## ZnxCd1−xS (x = 0.745) (F-43m, #216), substitutionally disordered alloy
r2SCAN results
energy of mixing: 13.4 meV atom⁻¹
interaction parameter Ω: 0.141 eV per shared site
density: 4.34 g cm⁻³
volume in excess of the Vegard's law prediction: -0.2 %